When a pair of substitutional Ti and F atoms on the Cu sublattice of copper (Cu) (Fm3̄m, no. 225) (separated by 1.90 Å, their lattice sites by 2.53 Å, 4 host atoms adjacent to both, 108-site supercell) is calculated with PBEsol on rescaled r2SCAN geometries (remark: the same calculation in r2SCAN missed its lab check on indium's pairs in Cu and Ag), the binding energy Eb (positive values indicate an attractive interaction) is 0.767 eV.
When the C-N pair (interstitial C and interstitial N) in Mo (Im-3m) (108-site supercell, 2.51 Å apart, sharing 1 host neighbour, C beside 6 Mo, N beside 4 Mo) is calculated with PBEsol on rescaled r2SCAN geometries (remark: not checked against measurements; the interaction reaches far, so further shells and periodic images may matter), the binding energy Eb (positive values indicate an attractive interaction) is -0.601 eV.
We ran RPBE on rescaled r2SCAN geometries on the defect pair of silicon and off-center fluorine, each replacing one ruthenium atom, in Ru (P63/mmc) (96-site supercell, 3.64 Å apart, on lattice sites 4.27 Å apart, sharing 3 host neighbours, F beside 3 Ru) (remark: the same calculation in r2SCAN missed its lab check on indium's pairs in Cu and Ag; may include binding to the vacancy beside F; the interaction reaches far, so further shells and periodic images may matter) and found that its binding energy Eb (positive values indicate an attractive interaction) is -0.137 eV.